Simulation summary

A 2D form of PtSe4 in P21/c (thickness 1 layer) was studied in LDA, where its DOS within ~0.2 eV of EF equals 0.470 states/eV per atom.

a (100)-oriented Mg2PtPd3 surface in Cmmm (thickness t = 4.0 Å) was studied in HSE06 (remark: doubtful), where its DOS within ~0.2 eV of EF equals 0.367 states/eV per atom.

a (11-20)-oriented BaCuBi surface in P-6m2 (thickness t = 6.9 Å) was studied in PBEsol, where its DOS within ~0.2 eV of EF equals 0.195 states/eV per atom.

Within HSE03, a (001)-oriented Sr4Ag surface in I4/m (thickness t = 8.1 Å) (remark: doubtful) is found to have a DOS within ~0.2 eV of EF of 0.878 states/eV per atom.

a (110)-oriented CoNiCu3Al5 surface in P4mm (thickness t = 8.2 Å) was studied in PBEsol, where its DOS within ~0.2 eV of EF equals 0.384 states/eV per atom, its spin polarization near the Fermi level equals -6.43 % and its maximum spin magnetic moment on a single atom equals 0.361 Bohr magnetons.

Within BEEF-vdW, a 2D form of HfV2SnS8 in Pm (thickness 1 layer) is found to have a DOS within ~0.2 eV of EF of 0.385 states/eV per atom, a spin polarization near the Fermi level of 92.89 % and a maximum spin magnetic moment on a single atom of 1.111 Bohr magnetons.

The (110) surface of Hf4ZrRh in P4/mmm (6.8 Å film) was studied in PBEsol, where its DOS within ~0.2 eV of EF equals 1.208 states/eV per atom.

Within HSE06, a thin film exposing the (001) face of Ta3Mo (thickness ≈ 11 Å, indexed as {332} in the underlying cubic cell, W substituted for the outermost Ta) is found to have a DOS within ~0.2 eV of EF of 0.582 states/eV per atom.